Calculated properties

IrO2 in P42/mnm; DFT-PBEsol; electronic DOS in a window of about ±0.2 eV centered on the Fermi energy: 0.468 states/eV per atom; unscreened plasma energy averaged over polarisation directions: 3.940 eV; Drude ħω_p (ab-plane component): 4.237 eV; Drude ħω_p (c-axis component): 3.265 eV; direction-averaged ρλ: 11.91 10⁻¹⁶ Ω m²; resistivity–mean free path product in the basal plane: 10.74 10⁻¹⁶ Ω m²